Simulation summary

| Crystal | Space group | System | Functional | Remark | Surface energy [J/m^2] |
|---|---|---|---|---|---|
| CsUAgSe3 | Cmcm | (110) surface, 12.1 Å film | PBEsol | - | 0.51 |
| Au4Cu5Zn | C2/m | (110) surface, 11.2 Å film | r2SCAN | - | 1.41 |
| ordered Zr0.75Ti0.25N(100) surface | I4/mmm, #139 | slab thickness = 6.7 Å | r2SCAN+SOC | - | 1.50 |
| IrPtNi3Al5(110) surface | P4mm, #99 | slab thickness = 8.2 Å | HSE06 | doubtful: it includes the strain energy of another functional's geometry | 1.69 |
| Rh3CuGa4(100) surface | I4/mmm, #139 | slab thickness = 6.0 Å | MACE-MPA-0 (machine-learned potential) | doubtful | 0.95 |
| güggenite (MgCu2O3) | - | (010) facet, slab thickness = 14.0 Å | PET-OMat-S (machine-learned potential) | - | 1.28 |
| CaVGe3(10-10) surface | P63/mmc, #194 | slab thickness = 5.3 Å | PBEsol | - | 1.05 |
| VNi2Al3(110) surface | P4/mmm, #123 | slab thickness = 7.8 Å | optB86b-vdW | doubtful: it includes the strain energy of another functional's geometry | 1.99 |
| Ti4SnBiN2(11-20) surface | P-6m2, #187 | slab thickness = 8.0 Å | MACE-MPA-0 (machine-learned potential) | - | 1.23 |
| Sc4GeO8(110) surface | C2/m, #12 | slab thickness = 8.9 Å | HSE06 | - | 1.41 |
| MgAg2TiS4 | I-4 | (100) surface, 14.1 Å film | r2SCAN+D3(BJ)-ATM | doubtful: it includes the strain energy of another functional's geometry | 0.66 |
| Pt7Cu4(010) surface | P-1, #2 | slab thickness = 4.6 Å | PBEsol | - | 2.19 |